Calculated properties

According to r²SCAN, Ni9Ge in P4/mmm (remark: the magnetic order is undecided) has a site magnetic moment (max.) of 0.83 μB, a magnetization of 0.00 T, a modulus of the electron spin polarization P(E_F) of 0.00 % and an energy advantage of parallel spin alignment over the best alternative arrangement of -2 meV per magnetic atom. At the r²SCAN level, BaTi2Sb2 in I4/mmm shows a site magnetic moment (max.) of 1.26 μB, a magnetization of 0.00 T, a modulus of the electron spin polarization P(E_F) of 0.00 % and an energy advantage of parallel spin alignment over the best alternative arrangement of -37 meV per magnetic atom. According to HSE06, Al3V2O8 in P2_1 (remark: the magnetic order is undecided) has a site magnetic moment (max.) of 1.46 μB, a magnetization of 0.29 T and an energy advantage of parallel spin alignment over the best alternative arrangement of 0.0 meV per magnetic atom. According to PBEsol, Ti2MnZnGa4 in P4/mmm has a site magnetic moment (max.) of 2.06 μB, a magnetization of 0.00 T, a modulus of the electron spin polarization P(E_F) of 0.00 % and an energy advantage of parallel spin alignment over the best alternative arrangement of -32 meV per magnetic atom. At the r²SCAN level, Fe2AlS4 in R3m (remark: the magnetic order is undecided) shows a site magnetic moment (max.) of 3.47 μB, a magnetization of 0.37 T, a modulus of the electron spin polarization P(E_F) of 97 % and an energy advantage of parallel spin alignment over the best alternative arrangement of -248 meV per magnetic atom. At the r2SCAN+rVV10 level, Ni3CoV4Te8 in Pm (remark: the magnetic order is undecided) shows a site magnetic moment (max.) of 1.57 μB, a magnetization of 0.00 T and a modulus of the electron spin polarization P(E_F) of 0.00 %. At the r2SCAN+U level, BiFe4SbO9 in Pmc2_1 shows a site magnetic moment (max.) of 3.95 μB, a magnetization of 0.00 T and an energy advantage of parallel spin alignment over the best alternative arrangement of -193.5 meV per magnetic atom. At the r²SCAN level, TaVRu2 in Fm-3m shows a site magnetic moment (max.) of 1.56 μB, a magnetization of 0.00 T, a modulus of the electron spin polarization P(E_F) of 0.00 % and an energy advantage of parallel spin alignment over the best alternative arrangement of -122 meV per magnetic atom. According to r²SCAN, ScMnFe in Cmcm has a site magnetic moment (max.) of 3.21 μB, a magnetization of 0.40 T, a modulus of the electron spin polarization P(E_F) of 13 % and an energy advantage of parallel spin alignment over the best alternative arrangement of -75 meV per magnetic atom. At the vdW-DF-cx level, palladium(II) disulfate (PdS2O7) in P-4n2 shows a site magnetic moment (max.) of 0.63 μB, a magnetization of 0.00 T and an energy advantage of parallel spin alignment over the best alternative arrangement of -15 meV per magnetic atom. According to r2SCAN+U, Cu3MgSi4O12 in P2_1 (remark: the magnetic order is undecided) has a site magnetic moment (max.) of 0.77 μB, a magnetization of 0.00 T and an energy advantage of parallel spin alignment over the best alternative arrangement of 0.0 meV per magnetic atom. At the r²SCAN level, Sc3N in P6_3/mmc (remark: the magnetic order is undecided) shows a site magnetic moment (max.) of 0.45 μB, a magnetization of 0.17 T, a modulus of the electron spin polarization P(E_F) of 13 % and an energy advantage of parallel spin alignment over the best alternative arrangement of 0.0 meV per magnetic atom. According to r2SCAN+rVV10, YbSiBr6 in P-1 (remark: the magnetic order is undecided) has a site magnetic moment (max.) of 0.44 μB, a magnetization of 0.02 T, a modulus of the electron spin polarization P(E_F) of 100 % and an energy advantage of parallel spin alignment over the best alternative arrangement of 0.0 meV per magnetic atom. According to r²SCAN, Y5C in P6_3/mmc (remark: the magnetic order is undecided) has a site magnetic moment (max.) of 0.45 μB, a magnetization of 0.03 T and a modulus of the electron spin polarization P(E_F) of 29 %. According to r2SCAN+rVV10, MnVSe3F in P3m1 has a site magnetic moment (max.) of 3.67 μB, a magnetization of 0.51 T, a modulus of the electron spin polarization P(E_F) of 99 % and an energy advantage of parallel spin alignment over the best alternative arrangement of 6 meV per magnetic atom. At the r2SCAN+rVV10 level, Ni3GeS5 in P2_1/m shows a site magnetic moment (max.) of 1.19 μB, a magnetization of 0.00 T and a modulus of the electron spin polarization P(E_F) of 0.00 %.